DFT results

compound & space group & case & theory & remark & volume [Å3/atom] \\
\hline
AlAuCaSr & #38 & - & GGA-PBEsol & - & 28.2 \\
TiLiNO & #187 & - & MACE-MPA-0 (machine-learned potential) & - & 10.3 \\
Ti$_{2}$Ni$_{2}$BaO$_{7}$ & #139 & - & SevenNet-0 (machine-learned potential) & not the ground state & 11.5 \\
TiBr$_{2}$ & #160 & - & r²SCAN+rVV10 & - & 22.8 \\
PbSn5Se6 & C2/m & - & GGA-PBEsol & - & 26.6 \\
CdHg2ZnS4 & Cm & - & r²SCAN & - & 24.1 \\
ordered In$_{0.5}$Al$_{0.5}$P$_{0.5}$As$_{0.5}$ & #160 & at a pressure of 2 GPa & GFN1-xTB (tight binding) & - & 23.0 \\
GaAl3P2Bi2 & R3m & - & r²SCAN+SOC & - & 25.9 \\